Computed values

compound & symmetry & case & functional & remark & result \\
\hline
iridium monosilicide (IrSi) & Pnma, orthorhombic & 0.2 atomic percent excess iridium & r2SCAN + transition-state theory with r2SCAN vibrations & this method missed its lab check on diffusion in compounds; the perfect crystal would probably distort at 0 K; a lower path may exist; the crystal distorts easily, so it may depend on the cell; may not be converged with the cell's size & -d ln D/d(1/kBT) at 300 °C, D being the net-transport (not tracer) diffusivity of Ir along a 2.08 eV; log10 of the mass-transport (non-tracer) diffusion coefficient of Ir along the a axis in cm²/s at 100 °C -34.0; log10 of the mass-transport (non-tracer) diffusion coefficient of Ir along the a axis in cm²/s at 300 °C -24.2; log10 of the mass-transport (non-tracer) diffusion coefficient of Ir along the a axis in cm²/s at 400 °C -21.5; D0 of Ir along the a axis for net transport (not tracer diffusion) 1e-06 cm²/s; ΔV* for Ir diffusion ∥ a (net transport, not tracer) 0.75 atomic volumes \\
iridium (Ir) & Fm-3m, cubic & - & r2SCAN + transition-state theory with r2SCAN vibrations & this method missed its lab check on diffusion in compounds, but not in pure metals & diffusion activation energy Q of Ir for net transport, not tracer diffusion, at 300 °C 4.31 eV; lg D of Ir at 100 °C, mass-transport diffusivity rather than tracer diffusivity, D in cm² s⁻¹ -57.3; lg D of Ir at 300 °C, mass-transport diffusivity rather than tracer diffusivity, D in cm² s⁻¹ -36.9; lg D of Ir at 400 °C, mass-transport diffusivity rather than tracer diffusivity, D in cm² s⁻¹ -31.3; Arrhenius prefactor of the net-transport (non-tracer) diffusivity of Ir 10 cm²/s; activation volume ΔV* of the net-transport diffusion coefficient of Ir (not the tracer coefficient) 0.88 atomic volumes \\